DFT results

Formula & Case & Method & Remark & Result \\
\hline
the gas-phase reaction AsH2(NEt2) → AsH2(NHEt) + C2H4 & - & ωB97M-V//PBE0-D3(BJ) & not checked against measurements & enthalpy of reaction at 298 K 72.6 kJ/mol; G(products) − G(reactants) at 298 K and 1 bar 23 kJ/mol; G(products) − G(reactants) at 500 K and 1 bar -11 kJ/mol; G(products) − G(reactants) at 700 K and 1 bar -44 kJ/mol \\
interstitial Pt in amorphous WN & relaxation started from the biggest holes in the network, averaged over sites & r2SCAN meta-GGA & not checked against measurements; a learned potential made the glass; the glass settled further at some sites & dissolution energy relative to bulk Pt 0.84 eV \\
SiF + F⁺ + 2e⁻ channel in the electron ionization of gas-phase SiF₂ & - & ωB97M-V//ωB97X-D3(BJ) & not checked against measurements & thermochemical onset at 0 K 24.10 eV \\
a-InGaZnO₄ (cooling rate 270 K/ps) & Zn atom (bonded to 4 O; 2.67 Å from the defect) at an O vacancy holding one H (charge -1; as H on metal; the missing O was bonded to 1 In, 1 Ga and 2 Zn; nearest metals Ga at 1.9 Å, In at 2.2 Å, Zn at 2.2 Å, Zn at 2.7 Å and Zn at 3.6 Å) & r2SCAN meta-GGA & such values missed their lab check; a learned potential made the glass; it may ionize in a larger cell; metals trap two of the electrons, and in HSE06 such forms are almost never as stable as charge +1 & ⁶⁷Zn NQCC (C_Q) -32.6 MHz; quadrupolar asymmetry 0.83 \\